DFT results

6-fold site of α-AlF3(01-12), reaction Al* + 3 F* + 2 N2H4(g) → Al vacancy + AlF3(N2H4)2(g) at a top Al atom (originally bonded to 6 F), 1.92 nm² supercell
functional: r2SCAN+rVV10
remark: not checked against measurements
overall reaction energy per atom removed: 2.73 eV

bulk CaF2 (Fm-3m), etch reaction CaF2(s) + 2 H2(g) → CaH2(g) + 2 HF(g)
functional: r2SCAN+rVV10
overall reaction energy per atom removed: 9.30 eV

crystalline CdF2 (Fm-3m), etch reaction CdF2(s) + 2 HBr(g) → CdBr2(g) + 2 HF(g)
functional: ωB97M-V//r2SCAN+rVV10
remark: only r2SCAN+rVV10 has a lab check's verdict
overall reaction energy per atom removed: 0.97 eV

bulk SnF4 (I4/mmm), etch reaction SnF4(s) + 4 CH3SH(g) → Sn(SCH3)4(g) + 4 HF(g)
functional: ωB97M-V//r2SCAN+rVV10
remark: only r2SCAN+rVV10 has a lab check's verdict
overall reaction energy per atom removed: 1.32 eV

fivefold site of CrF3(01-12), reaction Cr* + 3 F* + Hhfac(g) → Cr vacancy + CrF2(hfac)(g) + HF(g) at a top Cr atom (originally bonded to 5 F), 1.27 nm² supercell
functional: RPBE//r2SCAN+rVV10
remark: r2SCAN+rVV10 missed its lab check on which materials etch; includes a rearrangement of the surface
overall reaction energy per atom removed: 2.97 eV

fivefold site of GaF3(01-12), reaction Ga* + 3 F* + 3 NH3(g) → Ga vacancy + Ga(NH2)3(g) + 3 HF(g) at a top Ga atom (originally bonded to 5 F), 2.01 nm² supercell
functional: rev-vdW-DF2//r2SCAN+rVV10
remark: r2SCAN+rVV10 missed its lab check on which materials etch
overall reaction energy per atom removed: 5.08 eV

fluorinated rutile SnO2(110) (9.3 F/nm²), reaction Sn* + 4 F* + PEt3(g) → Sn vacancy + SnF4(PEt3)(g) at a top Sn atom (originally bonded to 5 O and 1 F), 1.29 nm² supercell
functional: HSE06-D3(BJ)//r2SCAN+rVV10
remark: not checked against measurements; sensitive to the slab's thickness
overall reaction energy per atom removed: 4.11 eV

Ni(111) with one atom added on the surface, reaction Ni* + PF3(g) → Ni(PF3)(g) at the added Ni atom (originally bonded to 3 Ni), 1.30 nm² supercell
functional: r2SCAN+rVV10
remark: not checked against measurements
overall reaction energy per atom removed: 1.79 eV

crystalline PdCl2 (Pnnm), etch reaction PdCl2(s) + DME(g) → PdCl2(DME)(g) (DME = 1,2-dimethoxyethane)
functional: RPBE//r2SCAN+rVV10
remark: only r2SCAN+rVV10 has a lab check's verdict
overall reaction energy per atom removed: 0.39 eV

(111) surface of SrF2, reaction Sr* + 2 F* + 2 HI(g) → Sr vacancy + SrI2(g) + 2 HF(g) at a top Sr atom (originally bonded to 7 F), 1.29 nm² supercell
functional: ωB97M-V//r2SCAN+rVV10
remark: r2SCAN+rVV10 missed its lab check on which materials etch
overall reaction energy per atom removed: 5.99 eV

(100) surface of β-ZrF4, reaction Zr* + 4 F* + PEt3(g) → Zr vacancy + ZrF4(PEt3)(g) at a top Zr atom (originally bonded to 6 F), 1.54 nm² supercell
functional: RPBE//r2SCAN+rVV10
remark: not checked against measurements
overall reaction energy per atom removed: 0.14 eV

(10-14) surface of MnCl2, reaction Mn* + 2 Cl* + CH3CN(g) → Mn vacancy + MnCl2(CH3CN)(g) at a top Mn atom (originally bonded to 5 Cl), 1.58 nm² supercell
functional: RPBE//r2SCAN+rVV10
remark: not checked against measurements
overall reaction energy per atom removed: 0.46 eV

(-111) surface of HfF4, reaction Hf* + 4 F* + Hhfac(g) → Hf vacancy + HfF3(hfac)(g) + HF(g) at a top Hf atom (originally bonded to 6 F), 1.78 nm² supercell
functional: RPBE//r2SCAN+rVV10
remark: r2SCAN+rVV10 missed its lab check on which materials etch
overall reaction energy per atom removed: 1.36 eV

fluorinated monoclinic ZrO2(-111), with 18.0 F per nm², reaction Zr* + 4 F* + 2 CH3SH(g) → Zr vacancy + ZrF2(SCH3)2(g) + 2 HF(g) at a top Zr atom (originally bonded to 6 F; already out on the surface, 6.4 Å from its lattice site), in a rebuilt form of the surface, 1.33 nm² cell
functional: r2SCAN+rVV10
remark: this method missed its lab check on which materials etch; the surface has many rebuilt forms, and lower ones may exist; the surface is metastable, as it has a lower form
overall reaction energy per atom removed: 4.37 eV

FeCl2(10-14), reaction Fe* + 2 Cl* + 2 pyridine(g) → Fe vacancy + FeCl2(py)2(g) (py = pyridine) at a top Fe atom (originally bonded to 5 Cl), 1.50 nm² cell
functional: r2SCAN+rVV10
remark: not checked against measurements; includes a rearrangement of the surface; the vacancy's form may be peculiar to r2SCAN+rVV10
overall reaction energy per atom removed: -0.23 eV

crystalline PbF2 (Fm-3m), etch reaction PbF2(s) + C2H6(g) → PbF(C2H5)(g) + HF(g)
functional: rev-vdW-DF2//r2SCAN+rVV10
remark: only r2SCAN+rVV10 has a lab check's verdict
overall reaction energy per atom removed: 3.90 eV

CuCl2(001), reaction Cu* + 2 Cl* + CF3COOH(g) → Cu vacancy + CuCl(CF3COO)(g) + HCl(g) at a top Cu atom (originally bonded to 4 Cl), 1.67 nm² cell
functional: r2SCAN+rVV10
remark: this method missed its lab check on which materials etch; a lower magnetic state may exist
overall reaction energy per atom removed: 3.67 eV

fivefold site of ScF3(100), reaction Sc* + 3 F* + H2O(g) → Sc vacancy + ScF2(OH)(g) + HF(g) at a top Sc atom (originally bonded to 5 F), 1.62 nm² supercell
functional: ωB97M-V//r2SCAN+rVV10
remark: r2SCAN+rVV10 missed its lab check on which materials etch; includes a rearrangement of the surface; the vacancy's form may be peculiar to r2SCAN+rVV10
overall reaction energy per atom removed: 6.01 eV

crystalline LiF (Fm-3m), etch reaction LiF(s) + PEt3(g) → LiF(PEt3)(g)
functional: rev-vdW-DF2//r2SCAN+rVV10
remark: only r2SCAN+rVV10 has a lab check's verdict
overall reaction energy per atom removed: 1.99 eV

bulk CuCl (F-43m), etch reaction CuCl(s) + TMEDA(g) → CuCl(TMEDA)(g) (TMEDA = tetramethylethylenediamine)
functional: RPBE//r2SCAN+rVV10
remark: only r2SCAN+rVV10 has a lab check's verdict
overall reaction energy per atom removed: -0.19 eV

solid tungsten (Im-3m), etch reaction W(s) + 2 CO(g) → W(CO)2(g)
functional: rev-vdW-DF2//r2SCAN+rVV10
remark: not checked against measurements
overall reaction energy per atom removed: 4.38 eV

(100)-oriented CoO with a clean surface, reaction Co* + 2 HCl(g) + NH3(g) → Co vacancy holding 2 H + CoCl2(NH3)(g) at a top Co atom (originally bonded to 5 O), 1.42 nm² supercell
functional: HSE06-D3(BJ)//r2SCAN+rVV10
remark: not checked against measurements; a structure isn't fully relaxed
overall reaction energy per atom removed: -0.92 eV

amorphous HfOF2, reaction Hf* + 4 F* + 3 H2(g) → Hf vacancy + HfH3F(g) + 3 HF(g) at a top Hf atom (originally bonded to 6 F), 1.39 nm² cell
functional: rev-vdW-DF2//r2SCAN+rVV10
remark: r2SCAN+rVV10 missed its lab check on which materials etch; one site of one small amorphous model
overall reaction energy per atom removed: 9.08 eV

(01-12) surface of InF3, reaction In* + 3 F* + 2 iPrOH(g) → In vacancy + InF(OiPr)2(g) + 2 HF(g) at a top In atom (originally bonded to 6 F), 1.17 nm² supercell
functional: RPBE//r2SCAN+rVV10
remark: r2SCAN+rVV10 missed its lab check on which materials etch
overall reaction energy per atom removed: 4.01 eV